Simulation summary

We ran r2SCAN on ordered In0.5Ga0.5Sb0.75As0.25 in P3m1, no. 156 (+1.5% biaxial strain in the (0001) plane) and found that its lattice strain Δd/d_0 of the (0001) planes is -0.652 %.
We ran r2SCAN on Ni2Ga2Sn in P-3m1, no. 164 (-3% biaxial strain in the (0001) plane) and found that its lattice strain Δd/d_0 of the (0001) planes is 2.605 %.
We ran r2SCAN on Al2B6N5P3 in P3m1, no. 156 (-4.5% biaxial strain in the (0001) plane) and found that its lattice strain Δd/d_0 of the (0001) planes is 1.208 %.
When Pt3CuAl2 in P3m1 (+2.4% biaxial strain in the (0001) plane) is calculated with r2SCAN, the lattice strain Δd/d_0 of the (0001) planes is -1.885 %.
We ran PBEsol on CaZn2As2 in P-3m1, no. 164 (-3% biaxial strain in the (0001) plane) and found that its lattice strain Δd/d_0 of the (0001) planes is 1.759 %.
We ran HSE06 on RbAlPH in P63mc, no. 186 (+1.5% biaxial strain in the (0001) plane) and found that its lattice strain Δd/d_0 of the (0001) planes is -0.922 %.
We ran r2SCAN on ordered In0.75Ga0.25P0.5Sb0.5 in R3m, no. 160 (+1.2% biaxial strain in the (0001) plane) and found that its lattice strain Δd/d_0 of the (0001) planes is -0.625 %.
When Zn3S2Se in R3m, no. 160 (+4.5% biaxial strain in the (0001) plane) is calculated with r2SCAN, the lattice strain Δd/d_0 of the (0001) planes is -2.554 %.
We ran r2SCAN on Tl2ZrF6 in P-3m1 (+2% biaxial strain in the (0001) plane) and found that its lattice strain Δd/d_0 of the (0001) planes is -1.925 %.
When ZrNb2ReS8 in P3m1, no. 156 (-1.6% biaxial strain in the (0001) plane) is calculated with rVV10, the lattice strain Δd/d_0 of the (0001) planes is 0.524 %.
We ran HSE06 on ScInS2 in R3m (-1.2% biaxial strain in the (0001) plane) and found that its lattice strain Δd/d_0 of the (0001) planes is 0.518 %.
When 4H-ZnS in P63mc (+1.2% biaxial strain in the (0001) plane) is calculated with PBEsol, the lattice strain Δd/d_0 of the (0001) planes is -0.770 %.
We ran r2SCAN on Ga7N2P2As3 in R3m, no. 160 (-0.75% biaxial strain in the (0001) plane) and found that its lattice strain Δd/d_0 of the (0001) planes is 0.352 %.
When LaY2NC2 in P-3m1 (-1% biaxial strain in the (0001) plane) is calculated with r2SCAN, the lattice strain Δd/d_0 of the (0001) planes is 0.646 %.
We ran r2SCAN+D3(BJ) on 3R-WS2 (+4.5% biaxial strain in the (0001) plane) and found that its lattice strain Δd/d_0 of the (0001) planes is -2.228 %.
When NbSnS2Se2 in P-3m1, no. 164 (-2.4% biaxial strain in the (0001) plane) is calculated with r2SCAN+D3(BJ), the lattice strain Δd/d_0 of the (0001) planes is 1.629 %.
We ran r2SCAN+D3(BJ) on Hf3PtSe8 in P-3m1, no. 164 (+1.6% biaxial strain in the (0001) plane) and found that its lattice strain Δd/d_0 of the (0001) planes is -1.032 %.
When LaAuO2 in R-3m, no. 166 (+1.5% biaxial strain in the (0001) plane) is calculated with HSE06, the lattice strain Δd/d_0 of the (0001) planes is -1.072 %.
When FeRh2In in R-3m, no. 166 (+1% biaxial strain in the (0001) plane) is calculated with r2SCAN (remark: not the ground state), the lattice strain Δd/d_0 of the (0001) planes is -0.797 %.
When BaLaZn2Si2 in P-3m1, no. 164 (-1% biaxial strain in the (0001) plane) is calculated with r2SCAN, the lattice strain Δd/d_0 of the (0001) planes is 0.600 %.
When Ge3Si7 in R3m (+1.5% biaxial strain in the (0001) plane) is calculated with HSE06, the lattice strain Δd/d_0 of the (0001) planes is -0.560 %.
We ran r2SCAN on Sn3Pb3Si2 in P3m1, no. 156 (-0.5% biaxial strain in the (0001) plane) and found that its lattice strain Δd/d_0 of the (0001) planes is 0.348 %.
We ran r2SCAN on TiMoGeC3 in P3m1, no. 156 (-1.6% biaxial strain in the (0001) plane) and found that its lattice strain Δd/d_0 of the (0001) planes is 1.599 %.
We ran HSE06 on ZnSe in R3m (-1% biaxial strain in the (0001) plane) and found that its lattice strain Δd/d_0 of the (0001) planes is 0.610 %.
When InGa2BP4 in R3m, no. 160 (+0.5% biaxial strain in the (0001) plane) is calculated with r2SCAN, the lattice strain Δd/d_0 of the (0001) planes is -0.211 %.
We ran HSE06 on K2NaBi in P63/mmc (-2% biaxial strain in the (0001) plane) and found that its lattice strain Δd/d_0 of the (0001) planes is 1.001 %.
When Si5C in P3m1, no. 156 (+1.6% biaxial strain in the (0001) plane) is calculated with r2SCAN, the lattice strain Δd/d_0 of the (0001) planes is -0.596 %.
We ran r2SCAN on YbHgSn in P63mc, no. 186 (+1% biaxial strain in the (0001) plane) and found that its lattice strain Δd/d_0 of the (0001) planes is -0.775 %.
We ran HSE06 on Cs3TlF4 in R3m, no. 160 (-1% biaxial strain in the (0001) plane) and found that its lattice strain Δd/d_0 of the (0001) planes is 1.051 %.
When MgTe in R3m, no. 160 (-0.5% biaxial strain in the (0001) plane) is calculated with r2SCAN, the lattice strain Δd/d_0 of the (0001) planes is 0.403 %.
We ran r2SCAN on HfCu2 in P6/mmm, no. 191 (+0.75% biaxial strain in the (0001) plane) and found that its lattice strain Δd/d_0 of the (0001) planes is -0.745 %.
We ran r2SCAN on ordered MgSe0.25Te0.75 in R3m, no. 160 (-1.6% biaxial strain in the (0001) plane) and found that its lattice strain Δd/d_0 of the (0001) planes is 1.227 %.